Crystal & Symmetry & Method & Remark & Result \\
\hline
hexagonal diamond Si & P6$_{3}$/mmc & r²SCAN with spin–orbit coupling & The undoped crystal's own electrons and holes change the coefficient by 10 μV/K or more up to 10¹⁸ per cm³ at 600 K and up to 10¹⁹ at 900 K, and the second set's often at heavier doping and lower temperature too. Those values, of which some even have their sign reversed, hang on the gap, and on giving electrons and holes the same relaxation time. r2SCAN usually makes a gap too narrow. HSE06 gives these bands a gap of 0.95 eV & undoped Seebeck coefficient α at 300 K (scattering rate ∝ DOS) 311 uV/K; undoped Seebeck coefficient α at 600 K (scattering rate ∝ DOS) 130 uV/K; undoped Seebeck coefficient α at 900 K (scattering rate ∝ DOS) 104 uV/K \\
YbMgGa4 & P-6m2 & r²SCAN with spin–orbit coupling & The undoped crystal's own electrons and holes change the coefficient by 10 μV/K or more up to 10²¹ per cm³ at 300 K, up to 10²¹ at 600 K and up to 10²¹ at 900 K, and the second set's often at heavier doping and lower temperature too. Those values, of which some even have their sign reversed, hang on the overlap, and on giving electrons and holes the same relaxation time. r2SCAN can close a real gap. HSE06 gives these bands no gap & undoped Seebeck coefficient α at 300 K (scattering rate ∝ DOS) -40 uV/K; undoped Seebeck coefficient α at 600 K (scattering rate ∝ DOS) -74 uV/K; undoped Seebeck coefficient α at 900 K (scattering rate ∝ DOS) -83 uV/K \\
Ca$_{2}$As & I4/mmm & HSE06 with spin–orbit coupling & - & undoped Seebeck coefficient α at 300 K (scattering rate ∝ DOS) -646 uV/K; undoped Seebeck coefficient α at 600 K (scattering rate ∝ DOS) -361 uV/K; undoped Seebeck coefficient α at 900 K (scattering rate ∝ DOS) -264 uV/K \\
CuNbO$_{3}$ & P2$_{1}$/c & HSE06 with spin–orbit coupling & - & undoped Seebeck coefficient α at 900 K (scattering rate ∝ DOS) -979 uV/K \\
half-Heusler FeZrTe & - & r²SCAN with spin–orbit coupling & The undoped crystal's own electrons and holes change the coefficient by 10 μV/K or more up to 10¹⁸ per cm³ at 900 K, and the second set's often at heavier doping and lower temperature too. Those values hang on the gap, and on giving electrons and holes the same relaxation time. r2SCAN usually makes a gap too narrow. HSE06 gives these bands a gap of 1.77 eV & undoped Seebeck coefficient α at 900 K (scattering rate ∝ DOS) 396 uV/K \\
Zn$_{2}$Pt$_{3}$O$_{8}$ & C2/m & r²SCAN with spin–orbit coupling & - & undoped Seebeck coefficient α at 900 K (scattering rate ∝ DOS) -515 uV/K \\
BaSr$_{2}$AsN & P4/mmm & HSE06 with spin–orbit coupling & - & undoped Seebeck coefficient α at 300 K (scattering rate ∝ DOS) -696 uV/K; undoped Seebeck coefficient α at 600 K (scattering rate ∝ DOS) -361 uV/K; undoped Seebeck coefficient α at 900 K (scattering rate ∝ DOS) -250 uV/K \\
CuInTe2 & I-42d & r²SCAN with spin–orbit coupling & The undoped crystal's own electrons and holes change the coefficient by 10 μV/K or more up to 10¹⁸ per cm³ at 600 K and up to 10¹⁹ at 900 K, and the second set's often at heavier doping and lower temperature too. Those values, of which some even have their sign reversed, hang on the gap, and on giving electrons and holes the same relaxation time. r2SCAN usually makes a gap too narrow. HSE06 gives these bands a gap of 0.80 eV & undoped Seebeck coefficient α at 300 K (scattering rate ∝ DOS) -480 uV/K; undoped Seebeck coefficient α at 600 K (scattering rate ∝ DOS) -232 uV/K; undoped Seebeck coefficient α at 900 K (scattering rate ∝ DOS) -160 uV/K \\
Sr2ZnSbN & P21/m & r²SCAN with spin–orbit coupling & The undoped crystal's own electrons and holes change the coefficient by 10 μV/K or more up to 10¹⁹ per cm³ at 900 K, and the second set's often at heavier doping and lower temperature too. Those values hang on the gap, and on giving electrons and holes the same relaxation time. r2SCAN usually makes a gap too narrow. HSE06 gives these bands a gap of 1.00 eV & undoped Seebeck coefficient α at 600 K (scattering rate ∝ DOS) 567 uV/K; undoped Seebeck coefficient α at 900 K (scattering rate ∝ DOS) 391 uV/K \\
TaPtS$_{5}$ & Cmcm & r²SCAN with spin–orbit coupling & The undoped crystal's own electrons and holes change the coefficient by 10 μV/K or more up to 10²⁰ per cm³ at 300 K, up to 10²¹ at 600 K and up to 10²¹ at 900 K, and the second set's often at heavier doping and lower temperature too. Those values hang on the overlap, and on giving electrons and holes the same relaxation time. r2SCAN can close a real gap. HSE06 gives these bands no gap & undoped Seebeck coefficient α at 300 K (scattering rate ∝ DOS) -24 uV/K; undoped Seebeck coefficient α at 600 K (scattering rate ∝ DOS) -37 uV/K; undoped Seebeck coefficient α at 900 K (scattering rate ∝ DOS) -38 uV/K \\
Al2BiSb & I-42d & HSE06 with spin–orbit coupling & - & undoped Seebeck coefficient α at 600 K (scattering rate ∝ DOS) -710 uV/K; undoped Seebeck coefficient α at 900 K (scattering rate ∝ DOS) -451 uV/K \\
In$_{3}$VO$_{7}$ & Cmcm & r²SCAN with spin–orbit coupling & - & undoped Seebeck coefficient α at 900 K (scattering rate ∝ DOS) -674 uV/K \\